DFT results

compound; symmetry; system; theory; remark; formation energy [eV]
Ca-Rh-In compound Ca₂RhIn₈; P4/mmm; neutral vacancy on the In sublattice (site 1 of 3), 33-atom cell, from the pure elements; PBEsol; -; 0.89
Sc-Au-Ga compound ScAuGa; P6̄m2; neutral Au antisite on the Sc site (site 2 of 2), 36-atom cell, from the pure elements; mBEEF; doubtful: it includes the strain energy of another functional's geometry; 2.30
TiRh5As; P4/mmm; neutral Rh-on-Ti antisite, 28-atom cell, from the pure elements; PBEsol; -; 3.06
Mo-Ni compound MoNi₈; I4/mmm; neutral vacancy on the Ni sublattice (next to 2 Mo and 10 Ni), 27-atom cell, Mo-rich; PBEsol; -; 1.70